First-principles data

crystal & space group & functional & result & measured \\
\hline
Y3BiRu4O14 & R-3m & r2SCAN & maximum spin moment within an atomic sphere 1.18 μ_B & - \\
RbCoTiS3 & P21/m & r2SCAN & maximum spin moment within an atomic sphere 1.75 μ_B & - \\
titanium vanadium silicide TiV$_{4}$Si$_{3}$ & No. 140 & r2SCAN & maximum spin moment within an atomic sphere 0.81 μ_B; average spin splitting in the highest 1 eV of occupied states 0.020 eV; average spin splitting within 1 eV above the conduction band minimum 0.029 eV; highest degree of spin polarisation of an electric current 0.0 % & - \\
thallium scandium plutonium telluride Tl$_{3}$Sc$_{2}$PuTe$_{6}$ & No. 12 & r²SCAN+rVV10 & maximum spin moment within an atomic sphere 4.98 μ_B & - \\
strontium vanadium fluoride SrVF$_{4}$ & No. 15 & r²SCAN+U & maximum spin moment within an atomic sphere 2.24 μ_B & - \\
niobium chromium gallium carbide NbCrGaC & No. 164 & r2SCAN & maximum spin moment within an atomic sphere 2.10 μ_B & - \\
C$_{3}$H$_{7}$MnNO$_{6}$ & No. 33 & r²SCAN+U+rVV10 & maximum spin moment within an atomic sphere 4.28 μ_B; average spin splitting in the highest 1 eV of occupied states 0.002 eV; average spin splitting within 1 eV above the conduction band minimum 0.011 eV; energy of the lowest competing magnetic order relative to the lowest altermagnetic order 0.0 meV per magnetic atom & - \\
Eu & Cmme & r2SCAN & maximum spin moment within an atomic sphere 7.28 μ_B & Eu (bcc, Im-3m): ordered moment 5.9 μB (for Eu, neutron diffraction) \\
NbFeSn2 & I4mm & r2SCAN & maximum spin moment within an atomic sphere 2.27 μ_B & - \\
rubidium strontium ruthenium oxide RbSrRuO$_{3}$ & No. 12 & r2SCAN & maximum spin moment within an atomic sphere 1.49 μ_B & - \\
magnesium cobalt rhodium nitride MgCoRh$_{2}$N & No. 123 & r2SCAN & maximum spin moment within an atomic sphere 1.51 μ_B & - \\
hafnium manganese phosphide HfMn$_{4}$P$_{2}$ & No. 136 & r2SCAN & maximum spin moment within an atomic sphere 2.28 μ_B; average spin splitting in the highest 1 eV of occupied states 0.078 eV; average spin splitting within 1 eV above the conduction band minimum 0.080 eV; highest degree of spin polarisation of an electric current 34 %; energy of the lowest competing magnetic order relative to the lowest altermagnetic order 8.4 meV per magnetic atom & - \\
ScVF7 & Cmcm & r²SCAN+U & maximum spin moment within an atomic sphere 0.75 μ_B & - \\
intermetallic Ta$_{4}$FeAl & No. 124 & r2SCAN & maximum spin moment within an atomic sphere 1.66 μ_B & - \\
intermetallic VPd$_{5}$Au$_{6}$ & No. 65 & r2SCAN & maximum spin moment within an atomic sphere 2.19 μ_B & - \\
lithium cerium neptunium sulfide Li$_{2}$CeNpS$_{4}$ & No. 10 & r2SCAN & maximum spin moment within an atomic sphere 3.64 μ_B & - \\
palladium zirconium fluoride PdZrF$_{6}$ & No. 163 & r2SCAN & maximum spin moment within an atomic sphere 1.46 μ_B & - \\
silver iridium vanadium oxide AgIrVO$_{6}$ & No. 163 & r2SCAN & maximum spin moment within an atomic sphere 0.82 μ_B & - \\
lanthanum manganese rhodium phosphide La$_{2}$MnRh$_{3}$P$_{4}$ & No. 115 & r2SCAN & maximum spin moment within an atomic sphere 3.63 μ_B & - \\
V4MnGa & P4/mmm & r2SCAN & maximum spin moment within an atomic sphere 3.13 μ_B & - \\
Ba$_{4}$Mn$_{3}$O$_{10}$B & No. 38 & r²SCAN+U & maximum spin moment within an atomic sphere 3.35 μ_B & - \\
Zr2Co4Ga3 & Cmce & r2SCAN & maximum spin moment within an atomic sphere 1.40 μ_B; energy of the lowest competing magnetic order relative to the lowest altermagnetic order -77 meV per magnetic atom & - \\
Tl3Ce2MnS6 & C2/m & r²SCAN+rVV10 & maximum spin moment within an atomic sphere 4.40 μ_B & - \\
sodium strontium iron oxide NaSr$_{3}$FeO$_{6}$ & No. 167 & r²SCAN+U & maximum spin moment within an atomic sphere 2.80 μ_B; average spin splitting in the highest 1 eV of occupied states 0.013 eV; average spin splitting within 1 eV above the conduction band minimum 0.004 eV; energy of the lowest competing magnetic order relative to the lowest altermagnetic order 2.0 meV per magnetic atom & - \\